First-principles data

Within PBEsol, a substitutional Ca impurity at the Mg site in rhombohedral BaMgPdZn (space group R3m) (1 in 8) is found to have a substitution energy of 0.45 eV. Within r²SCAN, orthorhombic LiCaBi(100) (space group Pnma) (15.4 Å film) is found to have an ionization energy of 3.48 eV. Within r²SCAN, hexagonal LiYbPb(11-20) (space group P-6m2) (9.7 Å film) is found to have a work function of 3.49 eV. monoclinic NbMoGe4 (space group C2/m) was studied in PBEsol, where its density of states within about 0.2 eV of the Fermi level equals 0.312 states/eV per atom, its shear modulus (Hill average) equals 130.6 GPa, its Young's modulus (Hill average) equals 310.7 GPa, its Poisson's ratio (Hill average) equals 0.190, its longitudinal speed of sound in a polycrystal equals 6.289 km/s and its transverse speed of sound in a polycrystal equals 3.892 km/s. Within PET-MAD-S 1.6 (machine-learned potential), the (0001) surface of Pd3Cu (space group P63/mmc) (8.9 Å film) is found to have a surface energy of 1.56 J/m2. Within revTPSS, rhombohedral CuInSi2O6 (space group R3) is found to have a computed widest gap near the Fermi level of 0.925 eV and a computed gap between filled and empty levels of 0.315 eV. BaIrPdIn2 (space group Cmme) was studied in r²SCAN, where its lattice constant a equals 6.701 Å, its lattice constant b equals 6.703 Å and its lattice constant c equals 10.74 Å. Ag4SiCO6 (space group Pm) was studied in HSE06 (remark: doubtful: it includes the strain energy of another functional's geometry), where its energy of formation equals -1.08 eV/atom.